DFT results

| Formula | System | Theory | Remark | Result |
|---|---|---|---|---|
| the reaction AlH3(N(CH3)3)* → AlH2(N(CH3)3)* + H* on Al-terminated θ-CuAl2(001) precovered with 6.2 I per nm² | 1.46 nm² cell | harmonic transition-state theory on r2SCAN+rVV10//rev-vdW-DF2 | the same calculation in rev-vdW-DF2 missed its lab check on clean surfaces' barriers; the layer rearranges into a higher form than its reference, and a lower one may exist; may be too fast, as any rise to the separated fragments isn't counted | log10 of the forward rate constant in s⁻¹ (200 °C) 4.8; log10 of the forward rate constant in s⁻¹ (300 °C) 6.2; log10 of the forward rate constant in s⁻¹ (400 °C) 7.2 |
| the reaction (CH3)2NNH2* → CH3N(CH2)NH2* + H* on Ru(0001) precovered with 9.8 CO per nm² | 1.02 nm² cell | harmonic transition-state theory on optB88-vdW//rev-vdW-DF2 | the same calculation in rev-vdW-DF2 missed its lab check on clean surfaces' barriers; the layer rearranges into a higher form than its reference, and a lower one may exist; may be too fast, as any rise to the separated fragments isn't counted | log10 of the forward rate constant in s⁻¹ (200 °C) 5.9; log10 of the forward rate constant in s⁻¹ (300 °C) 7.1; log10 of the forward rate constant in s⁻¹ (400 °C) 8.0 |
| CH3Br(ads) → CH3(ads) + Br(ads) on Si-terminated Mo5Si3(110) | - | harmonic transition-state theory on optB88-vdW//rev-vdW-DF2 | the same calculation in rev-vdW-DF2 missed its lab check on barriers | log10 of the forward rate constant in s⁻¹ (200 °C) 11.4; log10 of the forward rate constant in s⁻¹ (300 °C) 11.9; log10 of the forward rate constant in s⁻¹ (400 °C) 12.2; log10 of the backward rate constant in s⁻¹ (300 °C, per site at unit coverages) -3.6; log10 of the reaction probability per collision from the gas (300 °C) 0.0 |
| the reaction SiH2OC(CF3)(CHC(CF3)(O))* → hfac* + SiH2* on Ir(100) | hfac: hexafluoroacetylacetonate | harmonic transition-state theory on rev-vdW-DF2 | this method missed its lab check on barriers; the saddle is mainly another motion than the bond's breaking; further bonds break past the saddle | log10 of the forward rate constant in s⁻¹ (200 °C) 10.4; log10 of the forward rate constant in s⁻¹ (300 °C) 10.8; log10 of the forward rate constant in s⁻¹ (400 °C) 11.2; log10 of the backward rate constant in s⁻¹ (300 °C, per site at unit coverages) 8.2 |
| Si3H8* → SiH3SiH2SiH2* + H* on I-precovered, Si-terminated Mo3Si(110) (5.9 I/nm²) | slab area 1.35 × 10⁻¹⁴ cm² per cell | harmonic transition-state theory on r2SCAN+rVV10//rev-vdW-DF2 | the same calculation in rev-vdW-DF2 missed its lab check on clean surfaces' barriers; it may split as it lands; the barrier may be far too high, as the top wasn't joined to the reactant; getting through the layer probably has a higher barrier; no saddle, as the path falls straight to the products | log10 of the forward rate constant in s⁻¹ (200 °C) 2.2; log10 of the forward rate constant in s⁻¹ (300 °C) 3.8; log10 of the forward rate constant in s⁻¹ (400 °C) 4.8 |
| reaction Hf(CH3O)(MeCp)2(CH3)* + H* → Hf(CH3O)(MeCp)(CH3)* + MeCpH* on Si-terminated HfSi(210) (axes b < c < a) | MeCpH: 1-methylcyclopentadiene | harmonic transition-state theory on r2SCAN+rVV10//rev-vdW-DF2 | the same calculation in rev-vdW-DF2 missed its lab check on barriers; the path may rise further; only an estimate, as no saddle converged | log10 of the forward rate constant in s⁻¹ (200 °C, per site at unit coverages) -4.0; log10 of the forward rate constant in s⁻¹ (300 °C, per site at unit coverages) -0.8; log10 of the forward rate constant in s⁻¹ (400 °C, per site at unit coverages) 1.4; log10 of the backward rate constant in s⁻¹ (300 °C, per site at unit coverages) -6.5 |
| reaction Mo(N(CH3)2)4* → Mo(CH3NCH2)(N(CH3)2)3* + H* on Si-terminated tetragonal MoSi2(112) precovered with 4.8 H per nm² | slab area 1.65 × 10⁻¹⁴ cm² per cell | harmonic transition-state theory on rev-vdW-DF2 | this method missed its lab check on clean surfaces' barriers; the surface itself rearranges; may be too fast, as any rise to the separated fragments isn't counted | log10 of the forward rate constant in s⁻¹ (200 °C) 4.8; log10 of the forward rate constant in s⁻¹ (300 °C) 6.3; log10 of the forward rate constant in s⁻¹ (400 °C) 7.4 |
| step in which adsorbed CH3C(O)CHCCCH and adsorbed O react to give adsorbed CH2C(O)CHCCCH and adsorbed OH on Rh(100) | - | harmonic transition-state theory on RPBE//rev-vdW-DF2 | - | log10 of the forward rate constant in s⁻¹ (200 °C, per site at unit coverages) 3.0; log10 of the forward rate constant in s⁻¹ (300 °C, per site at unit coverages) 4.5; log10 of the forward rate constant in s⁻¹ (400 °C, per site at unit coverages) 5.6; log10 of the backward rate constant in s⁻¹ (300 °C, per site at unit coverages) 3.8 |
| Ni(acac)(ads) → Ni(ads) + acac(ads) on NiSi(111) with mixed Ni/Si termination | acac: acetylacetonate | harmonic transition-state theory on r2SCAN+rVV10//rev-vdW-DF2 | the same calculation in rev-vdW-DF2 missed its lab check on barriers; no saddle was found on the path | log10 of the forward rate constant in s⁻¹ (200 °C) 11.5; log10 of the forward rate constant in s⁻¹ (300 °C) 11.9; log10 of the forward rate constant in s⁻¹ (400 °C) 12.2; log10 of the backward rate constant in s⁻¹ (300 °C, per site at unit coverages) 9.1 |
| H loss from SiH4* to give SiH3* and H* on the Si-terminated (112) facet of tetragonal-phase WSi2 already carrying 18.5 W adatoms per nm² | slab area 1.24 × 10⁻¹⁴ cm² per cell | harmonic transition-state theory on RPBE//rev-vdW-DF2 | an adsorbed state may be short-lived; it may split as it lands; the surface itself rearranges; the layer rearranges into a higher form than its reference, and a lower one may exist; the layer is metastable; only an estimate, as no saddle converged | log10 of the forward rate constant in s⁻¹ (200 °C) 7.9; log10 of the forward rate constant in s⁻¹ (300 °C) 8.8; log10 of the forward rate constant in s⁻¹ (400 °C) 9.4 |
| the reaction H2O* + I* → HI* + OH* on Mo(321) precovered with 6.3 I per nm² | 1.11 nm² cell | harmonic transition-state theory on RPBE//rev-vdW-DF2 | - | log10 of the forward rate constant in s⁻¹ (200 °C, per site at unit coverages) -3.3; log10 of the forward rate constant in s⁻¹ (300 °C, per site at unit coverages) -0.7; log10 of the forward rate constant in s⁻¹ (400 °C, per site at unit coverages) 1.2 |
| reaction NH* → H* + N* on Al/Co-terminated CoAl(110) precovered with 6.6 AlCl per nm² | slab area 0.91 × 10⁻¹⁴ cm² per cell | harmonic transition-state theory on r2SCAN+rVV10//rev-vdW-DF2 | the same calculation in rev-vdW-DF2 missed its lab check on clean surfaces' barriers; the barrier may be too high, as the path starts above the reactants' lowest state; the layer rearranges into a higher form than its reference, and a lower one may exist; the slab's lower magnetic state isn't used | log10 of the forward rate constant in s⁻¹ (200 °C) -4.1; log10 of the forward rate constant in s⁻¹ (300 °C) -1.1; log10 of the forward rate constant in s⁻¹ (400 °C) 1.1; log10 of the backward rate constant in s⁻¹ (300 °C, per site at unit coverages) -2.1 |
| CH3NH2* splitting into CH3* and NH2* on the (110) facet of D0₂₃-ZrAl3, Al-terminated | - | harmonic transition-state theory on RPBE//rev-vdW-DF2 | - | log10 of the forward rate constant in s⁻¹ (200 °C) -2.2; log10 of the forward rate constant in s⁻¹ (300 °C) 0.7; log10 of the forward rate constant in s⁻¹ (400 °C) 2.7; log10 of the backward rate constant in s⁻¹ (300 °C, per site at unit coverages) -10.5; log10 of the reaction probability per collision from the gas (300 °C) -10.7 |
| CN* → C* + N* on Pt(111) | - | harmonic transition-state theory on optB88-vdW//rev-vdW-DF2 | the same calculation in rev-vdW-DF2 missed its lab check on barriers; the saddle has no imaginary mode on a rigid slab; a much lower path may exist | log10 of the forward rate constant in s⁻¹ (200 °C) -5.7; log10 of the forward rate constant in s⁻¹ (300 °C) -2.6; log10 of the forward rate constant in s⁻¹ (400 °C) -0.4; log10 of the backward rate constant in s⁻¹ (300 °C, per site at unit coverages) -1.9 |
| reaction AlH2(hfac)* → AlH2* + hfac* on Al/Cu-terminated η2-CuAl(001) (axes b < c < a) | hfac: hexafluoroacetylacetonate | harmonic transition-state theory on r2SCAN+rVV10//rev-vdW-DF2 | the same calculation in rev-vdW-DF2 missed its lab check on barriers; only an estimate, as no saddle converged | log10 of the forward rate constant in s⁻¹ (200 °C) -1.0; log10 of the forward rate constant in s⁻¹ (300 °C) 1.5; log10 of the forward rate constant in s⁻¹ (400 °C) 3.3; log10 of the backward rate constant in s⁻¹ (300 °C, per site at unit coverages) 9.2; log10 of the reaction probability per collision from the gas (300 °C) 0.0 |
| the reaction Co(acac)3* → Co(CH3C(O)CHC(CH2)O)(acac)2* + H* on Si-terminated CoSi2(111) precovered with 16.1 Si per nm² | 1.49 nm² cell, acac: acetylacetonate | harmonic transition-state theory on RPBE//rev-vdW-DF2 | may be too fast, as any rise to the separated fragments isn't counted; the reactant is unbound in this method, so this means little | log10 of the forward rate constant in s⁻¹ (200 °C) -8.4; log10 of the forward rate constant in s⁻¹ (300 °C) -4.6; log10 of the forward rate constant in s⁻¹ (400 °C) -1.9 |
| Ni(C2H4)Cl* dissociation into NiCl* and C2H4* on Ni(111) | - | harmonic transition-state theory on optB88-vdW//rev-vdW-DF2 | the same calculation in rev-vdW-DF2 missed its lab check on barriers | log10 of the forward rate constant in s⁻¹ (200 °C) 7.1; log10 of the forward rate constant in s⁻¹ (300 °C) 7.9; log10 of the forward rate constant in s⁻¹ (400 °C) 8.5; log10 of the backward rate constant in s⁻¹ (300 °C, per site at unit coverages) 11.3 |
| Si2H6* → 2 SiH3* over Si-terminated NiSi2(111) bearing 1.7 PF3 per nm² | slab area 1.15 × 10⁻¹⁴ cm² per cell | harmonic transition-state theory on RPBE//rev-vdW-DF2 | only an estimate, as no saddle converged; the reactant is unbound in this method, so this means little | log10 of the forward rate constant in s⁻¹ (200 °C) 1.0; log10 of the forward rate constant in s⁻¹ (300 °C) 2.8; log10 of the forward rate constant in s⁻¹ (400 °C) 4.1 |
| CH3OH(ads) → CH2OH(ads) + H(ads) on HfN(100) with mixed Hf/N termination | - | harmonic transition-state theory on RPBE//rev-vdW-DF2 | - | log10 of the forward rate constant in s⁻¹ (200 °C) -3.9; log10 of the forward rate constant in s⁻¹ (300 °C) -1.2; log10 of the forward rate constant in s⁻¹ (400 °C) 0.8; log10 of the backward rate constant in s⁻¹ (300 °C, per site at unit coverages) -4.1; log10 of the reaction probability per collision from the gas (300 °C) -15.1 |
| the reaction Mo(NH3)(CO)4* → Mo(CO)4* + NH3* on Mo/N-terminated β-Mo2N(001) | - | harmonic transition-state theory on r2SCAN+rVV10//rev-vdW-DF2 | the same calculation in rev-vdW-DF2 missed its lab check on barriers; only an estimate, as no saddle converged | log10 of the forward rate constant in s⁻¹ (200 °C) 6.7; log10 of the forward rate constant in s⁻¹ (300 °C) 7.8; log10 of the forward rate constant in s⁻¹ (400 °C) 8.5 |
| bond scission step Al(CH3)2Cl* → Al(CH3)2* + Cl* on the Al/Sc-terminated (111) facet of Al3Sc at an initial coverage of 7.7 Br* per nm² | slab area 1.16 × 10⁻¹⁴ cm² per cell | harmonic transition-state theory on r2SCAN+rVV10//rev-vdW-DF2 | the same calculation in rev-vdW-DF2 missed its lab check on clean surfaces' barriers; the saddle has no imaginary mode on a rigid slab; the saddle is mainly another motion than the bond's breaking; may be too fast, as any rise to the separated fragments isn't counted | log10 of the forward rate constant in s⁻¹ (200 °C) -0.1; log10 of the forward rate constant in s⁻¹ (300 °C) 1.8; log10 of the forward rate constant in s⁻¹ (400 °C) 3.1 |
| decomposition of SiHI2* to SiI2* and H* on the Sc/Si-terminated (010) surface of ScSi indexed with c < a < b | - | harmonic transition-state theory on rev-vdW-DF2 | this method missed its lab check on barriers; only an estimate, as no saddle converged; a reactant or product has no intact minimum; further bonds break past the saddle | log10 of the forward rate constant in s⁻¹ (200 °C) 10.8; log10 of the forward rate constant in s⁻¹ (300 °C) 11.2; log10 of the forward rate constant in s⁻¹ (400 °C) 11.6 |
| elementary step CoH(PF3)4* → CoH(PF3)3* + PF3* on the Co/Si termination of CoSi(100) in the presence of 14.1 preadsorbed Si atoms/nm² | slab area 1.56 × 10⁻¹⁴ cm² per cell | harmonic transition-state theory on r2SCAN+rVV10//rev-vdW-DF2 | the same calculation in rev-vdW-DF2 missed its lab check on clean surfaces' barriers; the slab's lower magnetic state isn't used; may be too fast, as any rise to the separated fragments isn't counted | log10 of the forward rate constant in s⁻¹ (200 °C) -3.4; log10 of the forward rate constant in s⁻¹ (300 °C) -0.8; log10 of the forward rate constant in s⁻¹ (400 °C) 1.0; log10 of the reaction probability per collision from the gas (300 °C) -12.7 |
| reaction RuCp2* → Ru(cyclo[CCHCHCHCH])(Cp)* + H* on Al-terminated RuAl(100) precovered with 2.5 (Cp) per nm² | slab area 1.61 × 10⁻¹⁴ cm² per cell | harmonic transition-state theory on rev-vdW-DF2 | this method missed its lab check on clean surfaces' barriers; the saddle has no imaginary mode on a rigid slab; the barrier may be too low, as DFT didn't follow the whole path; DFT didn't follow the whole path; may be too fast, as any rise to the separated fragments isn't counted | log10 of the forward rate constant in s⁻¹ (200 °C) -3.4; log10 of the forward rate constant in s⁻¹ (300 °C) -0.9; log10 of the forward rate constant in s⁻¹ (400 °C) 0.9; log10 of the reaction probability per collision from the gas (300 °C, if the layer doesn't block it) -11.9 |
| H transfer from adsorbed H2O2 to adsorbed acac, giving Hacac* + OOH*, on Co(0001) | Hacac: acetylacetone (enol), acac: acetylacetonate | harmonic transition-state theory on r2SCAN+rVV10//rev-vdW-DF2 | the same calculation in rev-vdW-DF2 missed its lab check on barriers; its magnetic state may differ from rev-vdW-DF2's; only an estimate, as no saddle converged; a reactant or product has no intact minimum; further bonds break past the saddle | log10 of the forward rate constant in s⁻¹ (200 °C, per site at unit coverages) 4.8; log10 of the forward rate constant in s⁻¹ (300 °C, per site at unit coverages) 5.9; log10 of the forward rate constant in s⁻¹ (400 °C, per site at unit coverages) 6.8 |
| decomposition of C2H5* into CH3CH* and H* over Si/Ti-terminated TiSi2(131) in the C54 phase (lattice constants ordered a < b < c) | - | harmonic transition-state theory on optB88-vdW//rev-vdW-DF2 | the same calculation in rev-vdW-DF2 missed its lab check on barriers | log10 of the forward rate constant in s⁻¹ (200 °C) 6.4; log10 of the forward rate constant in s⁻¹ (300 °C) 7.5; log10 of the forward rate constant in s⁻¹ (400 °C) 8.3; log10 of the backward rate constant in s⁻¹ (300 °C, per site at unit coverages) 5.9 |
| the reaction Ni(Me-amd)2* → Ni(Me-amd)* + Me-amd* on Al/Ni-terminated NiAl(110) precovered with 5.5 C2H5 per nm² | 1.64 nm² cell, Me-amd: N,N'-dimethylacetamidinate | harmonic transition-state theory on r2SCAN+rVV10//rev-vdW-DF2 | the same calculation in rev-vdW-DF2 missed its lab check on clean surfaces' barriers; the layer rearranges into a lower form than its reference; the barrier may be far too high, as the path may not begin at the reactant's lowest pose; counts from the reactant's rearranged layer; the top may be too high, as its layer is in a higher form than the reactant's; the search may have missed a lower arrangement of the layer; the barrier may be far too high, as the top wasn't joined to the reactant; getting through the layer probably has a higher barrier; no saddle, as the path falls straight to the products; may be too fast, as any rise to the separated fragments isn't counted | log10 of the forward rate constant in s⁻¹ (200 °C) 2.2; log10 of the forward rate constant in s⁻¹ (300 °C) 3.1; log10 of the forward rate constant in s⁻¹ (400 °C) 3.8 |
| CH3CH(CH2)CH3(ads) → CH3C(CH2)CH3(ads) + H(ads) on Al-terminated Ni2Al3(10-11) | - | harmonic transition-state theory on rev-vdW-DF2 | this method missed its lab check on barriers; the barrier may be too low, as DFT didn't follow the whole path | log10 of the forward rate constant in s⁻¹ (200 °C) 4.6; log10 of the forward rate constant in s⁻¹ (300 °C) 6.1; log10 of the forward rate constant in s⁻¹ (400 °C) 7.2; log10 of the backward rate constant in s⁻¹ (300 °C, per site at unit coverages) 4.0 |